DFT results

| compound | space group | case | method | longest distance from Cm to its first shell of neighbours [Å] | mean transverse strain [%] |
|---|---|---|---|---|---|
| CmS2 | P21/m | +1.6% uniaxial strain along [001] | GGA-PBEsol | 2.914 | -0.309 |